Within MS0, Nb₃B₄ (Immm) (-1% biaxial strain in the (100) plane) is found to have a density of states within about 0.2 eV of the Fermi level of 0.279 states/eV per atom.
monoclinic NbTe2 (C2/m) (-1.5% biaxial strain in the (100) plane, other dimensions held) was studied in HLE17, where its density of states within about 0.2 eV of the Fermi level equals 0.458 states/eV per atom.
Within DFT-PBEsol, ordered Ta₂In₀.₅Ga₀.₅ (C2/m) is found to have a density of states within about 0.2 eV of the Fermi level of 0.814 states/eV per atom.
Within AM05, Sn₂Cd₂STe₃ (Pmmm) is found to have a density of states within about 0.2 eV of the Fermi level of 0.224 states/eV per atom.
Mo₂VTi₂ (R3̄m) (at 6 GPa) was studied in MS2, where its density of states within about 0.2 eV of the Fermi level equals 1.246 states/eV per atom.
CuCoIrTi (F4̄3m) (on the lattice of TiIrCoAl) was studied in PBEsol+SOC, where its density of states within about 0.2 eV of the Fermi level equals 1.120 states/eV per atom, its largest spin moment on one atom equals 0.705 μB and its largest orbital moment on one atom, in size equals 0.051 μB.
Within WC, β-brass (CuZn) (Pm-3m) is found to have a density of states within about 0.2 eV of the Fermi level of 0.245 states/eV per atom and a mean Fermi velocity of 13.56 10⁵ m/s.
HfScN (P6̄m2) (at 10 GPa) was studied in DFT (LDA), where its density of states within about 0.2 eV of the Fermi level equals 0.368 states/eV per atom.
TiSTe (P3m1) (+1.2% biaxial strain in the (0001) plane) was studied in HSE03, where its density of states within about 0.2 eV of the Fermi level equals 0.236 states/eV per atom.
MoWGeSi₃ (P4mm) was studied in LAK, where its density of states within about 0.2 eV of the Fermi level equals 0.069 states/eV per atom.
ZnPt₂Si₂ (C2/m) was studied in WC, where its density of states within about 0.2 eV of the Fermi level equals 0.284 states/eV per atom.
Within DFT (r2SCAN), Sn₂Rh (I4/mcm) (+1% biaxial strain in the (001) plane) is found to have a density of states within about 0.2 eV of the Fermi level of 0.368 states/eV per atom and a mean in-plane stress, positive in tension of 2.170 GPa.
AgAu2CuIn2 (P3m1) was studied in DFT-PBEsol, where its density of states within about 0.2 eV of the Fermi level equals 0.258 states/eV per atom.
Within r2SCAN+rVV10, Pd₂CoTi₃Ge₃ (Amm2) (+0.5% biaxial strain in the (001) plane) is found to have a density of states within about 0.2 eV of the Fermi level of 0.758 states/eV per atom.
Within DFT-PBEsol, CuNi₂Pd₄Co (P4mm) (+2% biaxial strain in the (001) plane, other dimensions held) is found to have a density of states within about 0.2 eV of the Fermi level of 1.279 states/eV per atom, a spin polarisation near the Fermi level of -69.62 %, a largest spin moment on one atom of 2.036 μB, an energy relative to the unstrained cell of 13.17 meV/atom and a mean in-plane stress, positive in tension of 7.726 GPa.
SrCaPd2Al4Si2 (C2) (-1.2% biaxial strain in the (100) plane) was studied in HSE03+SOC, where its density of states within about 0.2 eV of the Fermi level equals 0.238 states/eV per atom.
Within DFT (r2SCAN), In3Sb2As (I4/mmm) (+1.6% uniaxial strain along [110]) is found to have a density of states within about 0.2 eV of the Fermi level of 0.555 states/eV per atom, an energy relative to the unstrained cell of 2.211 meV/atom and a uniaxial stress, positive in tension of 1.653 GPa.
Within LAK, SrCa3Au4 (P3m1) is found to have a density of states within about 0.2 eV of the Fermi level of 0.390 states/eV per atom.
PtHfGe (P6̄2m) was studied in vdW-DF2, where its density of states within about 0.2 eV of the Fermi level equals 0.334 states/eV per atom and its energy relative to the Pnma structure equals 24.78 meV/atom.
Within DFT (LDA), CoNiAl2 (I4/mmm) is found to have a density of states within about 0.2 eV of the Fermi level of 0.671 states/eV per atom.
Within r2SCAN+SOC, Al₃Pd₂Hf₃ (P6̄2m) is found to have a density of states within about 0.2 eV of the Fermi level of 0.530 states/eV per atom.
Fe₄WTa₅ (P4/mmm) (at 3 GPa) was studied in DFT-PBEsol, where its density of states within about 0.2 eV of the Fermi level equals 0.770 states/eV per atom, its spin polarisation near the Fermi level equals 53.28 % and its largest spin moment on one atom equals 1.049 μB.
Within DFT (r2SCAN), CrAu3 (Pm-3m) (-2% biaxial strain in the (001) plane) is found to have a density of states within about 0.2 eV of the Fermi level of 0.320 states/eV per atom, a mean Fermi velocity of 6.855 10⁵ m/s, a spin polarisation near the Fermi level of -8.50 %, a largest spin moment on one atom of 4.040 μB, an orbital moment of the most magnetic element of -0.026 μB and a mean in-plane stress, positive in tension of -2.279 GPa.
Within DFT (r2SCAN), PtBaN (P4₂/mmc) is found to have a density of states within about 0.2 eV of the Fermi level of 0.283 states/eV per atom.